Compound & Space group & Case & Functional & Remark & Result \\
\hline
CuNaRb2F6 & Fm-3m & - & DFT (r2SCAN) & - & largest spin moment on one atom 1.156 μB \\
Al9Ru2Y3 & Immm & - & DFT (r2SCAN) & - & lattice constant a 4.306 Å; lattice constant b 9.550 Å; lattice constant c 12.42 Å \\
TiMnPtAl & F-43m & Ta substituting for Ti, 1 in 8 & AM05 & doubtful: it includes the strain energy of another functional's geometry & substitution energy 1.13 eV \\
In2La3Ge & - & (10-10)-cut slab, thickness ≈ 9 Å, indices referred to the ordered cell, Mg substituted for the outermost In & DFT (r2SCAN) & - & work function 3.20 eV \\
Ge4SSe2Te & P4mm & - & PET-OMat-S (machine-learned potential) & - & volume 24.0 Å³/atom \\
Ca2IrCuN & P4/mmm & neutral Cu interstitial, 30-atom cell & hybrid DFT (HSE06) & - & density of states within about 0.4 eV of the Fermi level 0.299 states/eV per atom \\
Ga3Ni4Y2Si & P-4m2 & - & DFT (r2SCAN) & - & density of states within about 0.4 eV of the Fermi level 0.590 states/eV per atom \\
Hg2PdTl2Cl8 & C2/m & Ca-for-Tl substitution, substituted fraction x = 1/4 & TASK & - & net spin moment of the cell 0.988 μB \\
zirconium monophosphide & R3m & neutral Zr self-interstitial, periodic cell with 28 atoms & AM05 & - & density of states within about 0.4 eV of the Fermi level 0.375 states/eV per atom \\
SnHf2Se5Te & Cm & neutral Sn antisite on the Hf site (next to 5 Se and 1 Te), 27-atom supercell, elemental reference states & PET-MAD-S 1.6+D3(BJ) (machine-learned potential) & - & defect formation energy 3.41 eV \\
MgHN & Ama2 & C-for-N substitution, substituted fraction x = 1/16 & DD-r2SCANH & doubtful & calculated widest gap near the Fermi level 3.376 eV \\
AlIn2 & Fddd & - & HISS & - & calculated band gap 0.00 eV \\